Simulation summary

Task: estimate the PBEsol result for Si: the Si(001) surface with 1 P and 1 H added, structure a58c25.
Answer: energy from the start -0.03 eV